{"compound": "LiZrPdIn", "space_group": "F-43m", "method": "PET-OMAD-S (machine-learned potential)", "lowest optical phonon at the zone centre (negative if imaginary) [cm⁻¹]": 152.1, "mean lattice thermal conductivity at 300 K [W/(m K)]": 6.044, "mean lattice thermal conductivity at 300 K with a single isotope of each element [W/(m K)]": 6.232}
{"compound": "CsNa2LaI6", "space_group": "R3", "method": "GGA-PBEsol", "lowest optical phonon at the zone centre (negative if imaginary) [cm⁻¹]": 24.71, "mean electronic relative permittivity": 3.576, "long-wavelength refractive index (mean over directions)": 1.891, "birefringence (extraordinary less ordinary index)": 0.004}